* bare monoclinic HfO2(001), C atom (in C4F4; bonded to 2 F and C, and to O of the surface) of reacted hexafluorobutadiene (split into C4F4 (on Hf and O) and 2 × F (on Hf)), coverage 0.95 per nm²: r2SCAN on r2SCAN+rVV10 geometries (remark: the surface is metastable, as it has a lower form; other products may be lower; less sure, as electrons probably drifted into a level that the hole pulls down) Bader charge on C in the core-hole state, including the charge of the hole 0.59 e, Bader electrons gained by the adsorbate upon core-hole creation (overestimates the charge transfer) 0.87
* 4H-SiC, Mg–P defect pair (Mg<sub>Si</sub>–P<sub>Si</sub>), 4H structure, charge state -1, at the silicon site coordinated by 4 carbon atoms at 1.88 to 1.89 Å: r2SCAN C Bader charge (one atom, 1.2 Å from the defect center) -2.55 e, C Bader charge averaged over 2 atoms located 2.4 Å from the center of the defect -2.47 e, C Bader charge averaged over 2 atoms located 2.6 Å from the center of the defect -2.75 e, Si Bader charge averaged over 2 atoms located 2.6 Å from the center of the defect 2.74 e, C Bader charge (one atom, 3.2 Å from the defect center) -2.50 e, Si Bader charge (one atom, 3.4 Å from the defect center) 2.74 e